Within AMSET without the carriers' screening of phonons (r2SCAN's bands fitted to HSE06's, with spin-orbit coupling), In$_3$Li$_3$Ni$_4$PbZr$_4$ (space group R3m) (temperature: 300, bands: hse06, carriers: electrons, doping: 19) is found to have an AMSET electron drift mobility at room temperature of 119 cm²/Vs, an electron mobility μ$_e$ at room temperature along the second-highest-mobility axis (AMSET) of 137 cm²/Vs, a relative contribution of polar optical phonons to electron scattering in the pure crystal at room temperature of 96 %, a polar optical phonon scattering rate of electrons in the pure crystal at room temperature of 18.4 per ps, an AMSET-calculated mobility at room temperature for an electron concentration of 10¹⁹ cm⁻³ of 80 cm²/Vs and an AMSET n-type conductivity at room temperature for n = 10¹⁹ cm⁻³ of 128 S/cm.